With GGA-PBEsol, we obtain for substitutional rhodium on the copper site in calcium copper oxide CaCu2O3 in Pmmn (x_Rh = 25%) a density of states within about 0.4 eV of the Fermi level of 0.434 states/eV per atom.
With GGA-PBEsol, we obtain for the niobium molybdenum arsenide NbMo3As6 in Cm a density of states within about 0.4 eV of the Fermi level of 0.436 states/eV per atom and an energy of mixing from Mo2As3 and Nb2As3 in the C2/m structure of -7.802 meV/atom.
With DFT-LDA, we obtain for Zn substituting for Mg (4-fold site) in Mg9Si5 in P63/m (1 in 18) a density of states within about 0.4 eV of the Fermi level of 0.131 states/eV per atom.
With DFT-LDA, we obtain for a neutral copper vacancy defect in PtCuAl6 intermetallic in P4/mmm (32 atoms per supercell) a density of states within about 0.4 eV of the Fermi level of 0.372 states/eV per atom.